stannite-type SnHgCu2S4 / GGA-PBE / mass density: 5.43 g/cm3 / formation energy with respect to competing phases: 3 meV/atom / E_coh: 3.13 eV/atom / DOS(EF): 0.012 per eV per atom [experiment: density 5.56 g/cm³ (tetragonal)]
Na2UF6 (space group Fddd) / r2SCAN+U (remark: the magnetic order is undecided) / net magnetization: 0.22 μB per atom
Zn2PbO4 (space group Imma) / r²SCAN / mass density: 7.77 g/cm3 / E_coh: 3.77 eV/atom
Pd2MgCs2Se4 (space group Fmmm) / HSEsol / calculated min. direct gap: 1.81 eV / mass density: 5.09 g/cm3 / formation energy with respect to competing phases: 81 meV/atom